4H-SiC (P63mc), S on Si's site, 4H polytype, charge -1, spin 1/2, on the quasi-cubic site of Si, about Cs symmetry, nucleus: Si with 4 C at 1.88 to 1.89 Å, 1.88 Å from the atom with the most spin, mean of 2 alike
functional: PBEsol on HSE06 geometries
remark: the isotropic part lacks core polarization
²⁹Si Fermi contact term: 4.74 MHz
²⁹Si anisotropic hyperfine parameter b (with A∥ = a + 2b): -1.02 MHz

diamond cubic Si (Fd-3m), Cl on Si's site, charge 0, spin 1/2, about C1 symmetry, nucleus: Si with 4 Si at 2.35 to 2.36 Å, 3.63 Å from the atom with the most spin
functional: DFT-HSE06
remark: may be spin-contaminated; the isotropic part lacks core polarization
²⁹Si Fermi contact term: -42.8 MHz
²⁹Si anisotropic hyperfine parameter b (with A∥ = a + 2b): -3.42 MHz